At the r²SCAN+rVV10 level, one Pb atom on free-standing monolayer 1H-WS2 with O in place of one S of the upper face (at the transition state for passing through) shows a shortest lead–tungsten distance of 2.46 Å and a structural deformation energy of the sheet of 9.00 eV.